## amorphous InGaZnO4 generated with a cooling rate of 3 K/ps, Ga atom (neighbours O at 1.81, 1.85 and 1.88 Å; nearest metal Ga at 2.55 Å; 1.89 Å from the defect) with the most spin in its sphere at an O vacancy (charge +1; the missing O was bonded to 3 Ga; nearest metals Ga at 1.9 Å, Ga at 1.9 Å, Ga at 2.2 Å, Ga at 2.9 Å and Zn at 3.4 Å)
r²SCAN results
remark: a learned potential made the glass; this form is never the stable one in HSE06
s-orbital spin population in the atom's PAW sphere: 0.072 electrons
p component of the local spin magnetization in the PAW sphere: 0.118 electrons
nd↑ − nd↓ in the atom's PAW sphere: 0.015 electrons